Calculated properties

DD-RSH-CAM gives MgCd2S3 (Cmc21) a calculated band gap by DD-RSH-CAM of 3.68 eV.

DD-RSH-CAM gives Al2Ag2Se3S (C2, monoclinic) a calculated band gap by DD-RSH-CAM of 3.13 eV.

DD-RSH-CAM predicts that MgBe2Se3 (Cmc21) has a calculated band gap by DD-RSH-CAM of 4.96 eV.

DD-RSH-CAM predicts that ZnMgS2 (Pna21, orthorhombic) has a calculated band gap by DD-RSH-CAM of 4.85 eV.

DD-RSH-CAM gives Hg3TeI4 (Cc) a calculated band gap by DD-RSH-CAM of 2.76 eV.